Simulation summary

DFT-r2SCAN predicts that Ta5Si3 on Si(001), with segregated Sn has an areal energy density of the interface of 1.64 J/m².
DFT-r2SCAN predicts that a substitutional Zn impurity (Ge or Si site) at the Ge-on-Si(110) interface (0.8×10¹⁴ per cm²) has a segregation energy relative to bulk silicon of -0.89 eV and a segregation energy relative to bulk germanium of 0.10 eV.
r²SCAN+rVV10 gives Pb(111) on TiSi2(010) (C49 structure) a work of separation (WoS) of 1.14 J/m², an adhesion energy W_ad (capped at twice the metal's surface energy) of 0.93 J/m², a contact angle θ of 0 degrees and an equilibrium interfacial distance d_0 of 2.33 Å.
r²SCAN+rVV10 predicts that MgO(100) (Fm-3m)/WC(10-10) (P-6m2) (remark: this method missed its lab check) has a film material's bulk static relative permittivity normal to the interface of 9.38 and a bulk electronic dielectric constant of the film material normal to the interface of 3.01.
r²SCAN with HSE06 band edges predicts that a Sc/Cd2SeTe(110) Schottky contact (remark: this method failed a lab check: a barrier's change between two contacts on one III–V crystal; this method failed a lab check: a barrier's change between two nitrides or other such compounds on Si or Ge) has a Schottky barrier to the conduction band of -0.32 eV and a Schottky barrier to the valence band of 1.42 eV.
DFT-r2SCAN predicts that CoSi2 on CdSe(0001) has an areal energy density of the interface of 1.48 J/m².
DFT-r2SCAN gives nitrogen replacing silicon at the interface between TiSi(010) and Si(110) (1.59×10¹⁴ per cm²) (remark: another sort of site lies lower; a nearly equal site gives another shift; an idealized interface; this method failed its lab check) an n-type Schottky barrier height of 0.66 eV and a Φ_Bp of 0.12 eV.
DFT-r2SCAN gives substitutional Ge on the Si site at the GaP/Si(001) interface (1.69×10¹⁴ per cm²) a segregation energy relative to bulk silicon of -0.04 eV and a band line-up shift (GaP minus Si) of -0.01 eV.
r²SCAN+rVV10 with HSE06 band edges gives the ZnTe(100) (F-43m)/NaMgAs(001) (P4/nmm) interface a valence band offset of the film with respect to the substrate of 0.06 eV and a conduction band offset of the film with respect to the substrate of 0.34 eV.
DFT-r2SCAN gives a Ni2In/InGaAs2(001) Schottky contact an areal energy density of the interface of 0.58 J/m².
DFT-r2SCAN gives a MoPt2Si3/Si(111) Schottky contact an areal energy density of the interface of 0.30 J/m².
DFT-r2SCAN predicts that a LaRu2/diamond(001) Schottky contact has an areal energy density of the interface of 3.82 J/m².
r²SCAN+rVV10 with HSE06 band edges gives the BAs(110) (F-43m)/ZnPtF6(01-12) (R-3) interface a valence band offset of the film with respect to the substrate of 2.21 eV and a conduction band offset of the film with respect to the substrate of -0.30 eV.
r²SCAN+rVV10 predicts that Pnma Ir2Si(100) on Fm-3m BaTe(100) (remark: this method failed a lab check: work of separation) has a work of interfacial separation of 1.50 J/m².
r²SCAN+rVV10 predicts that I-42d ZnGeAs2(110) on P-4m2 InGaP2(100) [zincblende (110)] has a work of separation (WoS) of 1.76 J/m², a minimum atom–atom separation across the interface of 2.32 Å and an interface dipole barrier of -0.11 eV.
r²SCAN+rVV10 predicts that Au(111) deposited on BaF2(111) has an equilibrium interfacial distance d_0 of 2.66 Å.
r²SCAN+rVV10 predicts that I4/mmm In(001) on P-421m BaS3(001) has a closest atomic contact across the interface of 2.62 Å and a potential step due to the interface dipole of -0.89 eV.
DFT-r2SCAN gives a Pt2Si/Si(111) Schottky contact an areal energy density of the interface of 0.50 J/m².
DFT-r2SCAN predicts that a NiAs/4H-SiC(0001) Schottky contact has an areal energy density of the interface of 1.31 J/m².
DFT-r2SCAN gives TiAl3 on diamond(110) an areal energy density of the interface of 3.39 J/m².
r²SCAN+rVV10 predicts that Nb2AlC(0001) (P63/mmc)/Cu2ZnGeS4(001) (I-42m) has a closest atomic contact across the interface of 2.45 Å and a potential step due to the interface dipole of 0.07 eV.
r²SCAN+rVV10 predicts that Mg3P2(110) (Ia-3)/CoCr2O4(110) (Fd-3m) has a work of interfacial separation of 2.00 J/m², a closest atomic contact across the interface of 1.98 Å and a potential step due to the interface dipole of -0.49 eV.
r²SCAN+rVV10 with HSE06 band edges gives the HfO2(001) (P42/nmc)/CaSnO3(010) (Pnma) interface a valence band offset of the film with respect to the substrate of -0.03 eV and a conduction band offset of the film with respect to the substrate of 2.06 eV.
a dielectric-dependent hybrid + SOC predicts that a Ba0.5Ca0.5Hf0.25Sn0.75O3/CaHfO3 heterostructure (substrate: KTaO3(001)) has a valence band offset of the first layer with respect to the second layer of -0.383 eV, a calculated band gap of the first layer of 5.260 eV and a calculated band gap of the second layer of 6.695 eV.